Computed values

1. a free-standing (0001) film of 6 cation layers cut from wurtzite (P63mc) ZnO, 2×2 cell, with 1 × (OH⁻ added on the positive face and H⁺ added on the negative face) per 36 Å² cell: r2SCAN+rVV10 (remark: not checked against measurements; unsure, as the film's gap is nearly or fully closed in r2SCAN+rVV10; rough) singlet-to-triplet excitation energy 1.8 eV
2. antipolar Pbca Hf0.5Zr0.5O2 (100) slab in vacuum (6 cation layers), alternating Hf/Zr planes, coverage of 2 O_ads (peroxo) per 27 Å² per side, indexed to a 10.0 × 5.2 × 5.1 Å cell: r2SCAN+rVV10 (remark: not checked against measurements; rough) singlet-to-triplet excitation energy 3.2 eV